First-principles data

| crystal | space group | theory | remark | formation energy [eV/atom] |
|---|---|---|---|---|
| CaAlSi | I41md, tetragonal | HSE06 hybrid DFT | doubtful: it includes the strain energy of another functional's geometry | -0.38 |